First-principles data

a 3-atom W cluster on Si(100)-(2×1), with one OH and one H on each dimer, and every OH on the same side of the row (lowest form found, including any reaction with the surface) was studied in DFT (PBEsol) (remark: the same calculation in r2SCAN+rVV10 missed its lab check; it reacts with the surface, and a lower structure may well be missing), where its ΔE per atom relative to bulk metal equals 2.67 eV and its cohesive energy per atom of the adsorbed cluster, including its bonding to the surface, vs. free atoms (positive = bound) equals 6.47 eV.
Within r²SCAN+rVV10, a 2-atom Au cluster on TiN(111), with a full layer of O in the places of the next N (lowest form found, unreacted with the surface) (remark: this method missed its lab check; an idealized termination) is found to have a ΔE per atom relative to bulk metal of 2.08 eV and a cohesive energy per atom of the adsorbed cluster, including its bonding to the surface, vs. free atoms (positive = bound) of 1.74 eV.
Within r²SCAN+rVV10, a 5-atom palladium nucleus on the surface of monolayer MoS2 (putative global minimum, unreacted with the surface) (remark: this method missed its lab check; this method wrongly makes the bulk metal magnetic) is found to have a ΔE per atom relative to bulk metal of 1.53 eV.
Within r²SCAN+rVV10, an adsorbed Rh2 cluster on an α-cristobalite SiO2(101) slab with areal densities of 2.4 nm⁻² for OSi(CH3)3 and 2.4 nm⁻² for OH (putative global minimum, unreacted with the surface) (remark: this method missed its lab check; may include a change of the surface itself; an atom lies within the surface; rests on an intact structure that is metastable against reacting with the surface; the flat form isn't level) is found to have a ΔE per atom relative to bulk metal of 3.59 eV and a cohesive energy per atom of the adsorbed cluster, including its bonding to the surface, vs. free atoms (positive = bound) of 2.20 eV.
Within rev-vdW-DF2, a 4-atom W cluster on bare monoclinic HfO2(-111) (lowest form found, unreacted with the surface) (remark: the same calculation in r2SCAN+rVV10 missed its lab check) is found to have a ΔE per atom relative to bulk metal of 3.07 eV and a cohesive energy per atom of the adsorbed cluster, including its bonding to the surface, vs. free atoms (positive = bound) of 5.66 eV.
W_2 cluster on the clean α-MoO3(010) surface (putative global minimum, unreacted with the surface) was studied in r²SCAN+rVV10 (remark: this method missed its lab check; a much lower form may have been missed), where its ΔE per atom relative to bulk metal equals 1.49 eV and its cohesive energy per atom of the adsorbed cluster, including its bonding to the surface, vs. free atoms (positive = bound) equals 6.86 eV.
Within DFT (PBEsol), Ru_4 cluster on hydroxylated α-Al2O3(0001) with 15.3 bridging OH groups per nm² (putative global minimum, unreacted with the surface) (remark: the same calculation in r2SCAN+rVV10 missed its lab check) is found to have a ΔE per atom relative to bulk metal of 3.68 eV, a cohesive energy per atom of the adsorbed cluster, including its bonding to the surface, vs. free atoms (positive = bound) of 4.09 eV and a binding energy relative to separate adsorbed clusters of 2 and 2 atoms (positive if bound) of 4.37 eV.
Within r²SCAN+rVV10, a supported Co_2 cluster on bare θ-TaN(0001), Ta-terminated (putative global minimum, unreacted with the surface) (remark: this method missed its lab check; the program warned about an electronic state; the slab's magnetism may be an artefact; its magnetic state differs between methods; the reference is hcp Co, though this method puts fcc lower) is found to have a ΔE per atom relative to bulk metal of 0.16 eV.